Calculated properties

According to HSE06 hybrid DFT, Ti_{Ta}× (site 2 of 4) in Ta5Ti3C8 (No. 21) (32-atom cell, from the pure elements) (remark: doubtful: it includes the strain energy of another functional's geometry) has a formation energy E_f of -0.59 eV.